Simulation summary

α-cristobalite SiO2(101) with 4.9 single silanols per nm², C atom (in a molecule with no bond to the surface; bonded to 3 C and Hf; one of 2 alike) of intact adsorbed Hf(MeCp)2Me(OMe), coverage 0.61 per nm² by r2SCAN ΔSCF on r2SCAN+rVV10 geometries (remark: its lab check passed, but had no case like this) => carbon 1s ionisation energy referred to the adsorbate-free surface's vacuum level after calibration against a single measured line 290.13 eV